orthorhombic PbO (space group Cmc2$_{1}$, No. 36) (on the lattice of SnO) was studied in r2SCAN+rVV10, where its calculated band gap E$_{g}$ equals 1.92 eV. In experiments on unstrained PbO (tetragonal, P4/nmm), the band gap is 1.9 eV (indirect).
monoclinic HfSi$_{6}$CGe$_{6}$ (space group Cm, No. 8) was studied in PET-OMAD-S (machine-learned potential), where its incompressibility equals 77 GPa.
Within PBEsol, Pb3STe2 (space group Immm) (+1.5% biaxial strain in the (010) plane) (remark: doubtful) is found to have an electron band mass of 0.13 m_0.
PbHOBr (space group P63mc) was studied in PBEsol, where its volume equals 19.6 Å3/atom.